First-principles data

Ti6SeO5 (space group P-62m) by CHGNet 0.3.0 (machine-learned potential) (remark: without LO-TO splitting) => highest Γ-point phonon frequency 399 cm⁻¹
Pt3TeS2Se3 (space group Cm), -3% strain applied along the [010] axis by DFT (LDA) => calculated band gap 0.0 eV
Zn3Sn3Sb5P (space group Cm) by DFT-r2SCAN => crystallographic density D_x 5.532 g/cm^3, average nearest-neighbor distance 2.608 Å, a-axis length 7.563 Å, unit cell dimension b 13.11 Å, unit-cell edge length c 7.637 Å, conventional unit cell angle β 109.1 °
HfIrCu (space group Cmcm) by DFT (LDA) => calculated band gap 0.0 eV
Ru2Co2Ni (space group P2/m) by HSEsol (remark: doubtful: the cell isn't fully relaxed) => calculated band gap 0.0 eV
CdB2PbO6 (space group R-3) by evGW0@r²SCAN => calculated minimum direct energy gap 3.629 eV
GaAl2NP2 (space group P3m1), biaxially strained by -0.5% in the (0001) plane by DFT-PBEsol => lowest optical phonon frequency at Γ (imaginary shown as negative) 79.30 cm⁻¹
In2Ge2S7 (space group Fd-3m) by DFT-PBEsol => volume per atom 20 Å³ per atom
Mg2Al2Se5 (space group P-3m1) by rev-vdW-DF2 (remark: without LO-TO splitting) => highest Γ-point phonon frequency 460 cm⁻¹
AgAl (space group Pnma) by DFT-HSE06 => average DOS within approximately ±0.2 eV of the Fermi level 0.165 states/eV per atom
Na2SrPbBr6 (space group R3) by DFT (LDA) => harmonic average of the effective mass of holes over crystal directions 1.863 mₑ
La3LuCu4O4 (space group I4mm) by DFT-r2SCAN => crystallographic density D_x 6.679 g/cm^3, average nearest-neighbor distance 2.421 Å, a-axis length 5.499 Å, unit-cell edge length c 14.96 Å, average of the 5 shortest interatomic distances from the Cu site 2.848 Å